DFT results

AlAsO4 in C2221, interstitial helium atom
functional: r2SCAN meta-GGA
E_bind (single He interstitial): -0.23 eV
volume occupied by a single inserted He atom: 16.8 Å³
net cell magnetic moment change ΔM for one added He atom: 0.00 μ_B

Hf3Zr6Pb2C6 in P-31m, interstitial He
functional: r2SCAN meta-GGA
remark: in a cell of 17 atoms
E_bind (single He interstitial): -0.74 eV
volume occupied by a single inserted He atom: 3.1 Å³

TiAl3 in I4/mmm, interstitial helium atom
functional: r2SCAN meta-GGA
remark: in a cell of 32 atoms
E_bind (single He interstitial): -3.53 eV
volume occupied by a single inserted He atom: 7.1 Å³

TiPtAl5 in P4/mmm, interstitial helium atom
functional: r2SCAN meta-GGA
remark: in a cell of 14 atoms
E_bind (single He interstitial): -1.40 eV
volume occupied by a single inserted He atom: 3.8 Å³

CaLu2Rh2GeSi2 in Cmc21, interstitial He
functional: r2SCAN meta-GGA
E_bind (single He interstitial): -1.17 eV
volume occupied by a single inserted He atom: 3.8 Å³
net cell magnetic moment change ΔM for one added He atom: 0.00 μ_B

La2LuZr4S10 in C2/m, interstitial helium atom
functional: r2SCAN meta-GGA
E_bind (single He interstitial): -0.51 eV
volume occupied by a single inserted He atom: 4.2 Å³
net cell magnetic moment change ΔM for one added He atom: 0.00 μ_B

ZrCuP2 in P4/nmm, interstitial helium atom
functional: r2SCAN meta-GGA
remark: in a cell of 16 atoms
E_bind (single He interstitial): -2.63 eV
volume occupied by a single inserted He atom: 6.7 Å³

RbZr2Ir3Pd2Al2As2 in P-3m1, interstitial helium atom
functional: r2SCAN meta-GGA
remark: in a cell of 36 atoms
E_bind (single He interstitial): -0.47 eV
volume occupied by a single inserted He atom: 5.9 Å³